Calculated properties

Formula & Symmetry & Theory & Result \\
\hline
Ba2ZnSbN & P21/m & r2SCAN+rVV10 & gap slope with pressure -11.8 meV/GPa; computed gap slope with log volume 0.52 eV; computed least direct gap slope with log volume 0.96 eV; hydrostatic bulk modulus 44.3 GPa \\
Rb2PuO4 & I4/mmm & r2SCAN+U & mean Bader basin volume (Rb) 25.8 Å³; mean Bader basin volume (Pu) 13.8 Å³; mean Bader basin volume (O) 15.8 Å³ \\
CaZnSbF & P4/nmm & r2SCAN shifted to the HSE06 gap & computed onset above band gap 1.77 eV; onset of direct absorption at 10 per μm 2.83 eV; direct absorption at 589 nm 0.097 per μm; efficiency of an ideal solar cell 0.5 μm thick by direct absorption 3.6 % \\
Sc4Rh5Cu & P4/mmm & r²SCAN & shear modulus 66.7 GPa; Young's modulus 175 GPa; Poisson ratio 0.31; density 8.01 g/cm³; hydrostatic bulk modulus 157 GPa; universal anisotropy index 0.04 \\
Y3Au2Sn4 & C2/m & r²SCAN & mean Bader basin volume (Y) 17.3 Å³; mean Bader basin volume (Au) 29.2 Å³; mean Bader basin volume (Sn) 29.6 Å³ \\
Sc2HfP3 & C2/m & r²SCAN & mean Bader basin volume (Sc) 10.5 Å³; mean Bader basin volume (Hf) 13.2 Å³; mean Bader basin volume (P) 25.4 Å³ \\
Cd2FeGeO4 & P1 & r2SCAN+U & formation energy -1.3 eV per atom \\
Ba2In6Ge3 & P-62m & r²SCAN & permittivity at 633 nm (ε1) -6.2; permittivity at 633 nm (ε2) 28 \\
TiNb3Ga2N2 & P3m1 & r²SCAN & mean Bader charge (Ti) 1.47 e; mean Bader charge (Nb) 1.11 e; mean Bader charge (Ga) -0.66 e; mean Bader charge (N) -1.74 e \\
Ti2Ni2Rh & P4/mbm & r²SCAN & states at the Fermi level 0.96 per eV per atom \\
Mg2CuIn & Amm2 & r²SCAN & reflectance (450 nm) 77 %; reflectance (550 nm) 73 %; reflectance (633 nm) 77 %; reflectance (650 nm) 77 % \\
CaCrH5 & Pnma & r²SCAN & electron mass (along a) 0.89 m_e; electron mass (along c) 33 m_e \\
Ni3PdO & Pm-3m & r²SCAN & volume 11 Å³ per atom \\
MoMnGa & I4mm & r²SCAN & mean spins with what they induce (Mn) 1.97 μB \\
Ba6Si2Bi & Immm & r²SCAN & formation energy -0.6 eV per atom \\
Ba2CoNi4Ge4 & C2/m & r²SCAN & states at the Fermi level 0.58 per eV per atom \\